Simulation summary

HoPt2Si2 (P4/nmm) was studied in r²SCAN, where its states at the Fermi level per eV per atom of its element (Ho 5d) equals 0.62, its states at the Fermi level per eV per atom of its element (Pt 5d) equals 0.33 and its states at the Fermi level per eV per atom of its element (Si 3p) equals 0.31. BaSc2Pd9 (R-3m) was studied in r²SCAN, where its states at the Fermi level per eV per atom of its element (Ba 5d) equals 0.36, its states at the Fermi level per eV per atom of its element (Sc 3d) equals 0.45 and its states at the Fermi level per eV per atom of its element (Pd 4d) equals 0.65. Pt2BaSi2 (Fddd) was studied in r²SCAN, where its states at the Fermi level per eV per atom of its element (Ba 5d) equals 0.59, its states at the Fermi level per eV per atom of its element (Pt 5d) equals 0.30 and its states at the Fermi level per eV per atom of its element (Si 3p) equals 0.44. SnRuFeNb (F-43m) was studied in r²SCAN, where its states at the Fermi level per eV per atom of its element (Nb 4d) equals 0.23, its states at the Fermi level per eV per atom of its element (Fe 3d) equals 0.53, its states at the Fermi level per eV per atom of its element (Ru 4d) equals 0.34, its states at the Fermi level per eV per atom of its element (Sn 5s) equals 0.009 and its states at the Fermi level per eV per atom of its element (Sn 5p) equals 0.11. ZnCu3 (I4/mmm) was studied in r²SCAN, where its states at the Fermi level per eV per atom of its element (Cu 3d) equals 0.088 and its states at the Fermi level per eV per atom of its element (Zn 3d) equals 0.008. Within r²SCAN, B33 TiNi (Cmcm) is found to have a states at the Fermi level per eV per atom of its element (Ti 3d) of 0.44 and a states at the Fermi level per eV per atom of its element (Ni 3d) of 0.17. InPt2Ba3O9 (P63/mmc) was studied in r²SCAN, where its states at the Fermi level per eV per atom of its element (Ba 5d) equals 0.077, its states at the Fermi level per eV per atom of its element (Pt 5d) equals 1.41, its states at the Fermi level per eV per atom of its element (In 5s) equals 0.002, its states at the Fermi level per eV per atom of its element (In 5p) equals 0.013 and its states at the Fermi level per eV per atom of its element (O 2p) equals 0.50. Within r2SCAN+rVV10, Y5SiBi4 (I4/m) is found to have a states at the Fermi level per eV per atom of its element (Y 4d) of 0.19, a states at the Fermi level per eV per atom of its element (Si 3p) of 0.47, a states at the Fermi level per eV per atom of its element (Bi 6s) of 0.002 and a states at the Fermi level per eV per atom of its element (Bi 6p) of 0.28. Within r²SCAN, Sr2Ag2Sn3 (Cmcm) is found to have a states at the Fermi level per eV per atom of its element (Sr 4d) of 0.38, a states at the Fermi level per eV per atom of its element (Ag 4d) of 0.070, a states at the Fermi level per eV per atom of its element (Sn 5s) of 0.022 and a states at the Fermi level per eV per atom of its element (Sn 5p) of 0.48. Within r²SCAN, Zr2Fe12P7 (P-6) is found to have a states at the Fermi level per eV per atom of its element (Zr 4d) of 0.19, a states at the Fermi level per eV per atom of its element (Fe 3d) of 0.37 and a states at the Fermi level per eV per atom of its element (P 3p) of 0.035. Within r²SCAN, Li2YbNb2O7 (Imm2) is found to have a states at the Fermi level per eV per atom of its element (Yb 5d) of 0.022, a states at the Fermi level per eV per atom of its element (Yb 4f) of 4.71, a states at the Fermi level per eV per atom of its element (Nb 4d) of 0.26 and a states at the Fermi level per eV per atom of its element (O 2p) of 0.018. Al2Zn2Ba (I4/mmm) was studied in r²SCAN, where its states at the Fermi level per eV per atom of its element (Ba 5d) equals 0.74, its states at the Fermi level per eV per atom of its element (Zn 3d) equals 0.012 and its states at the Fermi level per eV per atom of its element (Al 3p) equals 0.56.